Computed values

1. adsorbate-free Cu(111), surface Cu atom (bonded to 9 Cu, and to Ge of the adsorbate; level with the adsorbate-free surface's top heavy atom) beside intact adsorbed GeCl2, 1.14 nm⁻² coverage: PBEsol ΔSCF on r²SCAN+rVV10 geometries (remark: its lab check passed, but had no case like this; at best metastable, as a reacted form is lower) Cu 2p3/2 core-level binding energy relative to EF (calibrated against one experimental peak) 933.03 eV, EB(Cu 2p3/2) − EB(substrate Cu 2p3/2) 0.22 eV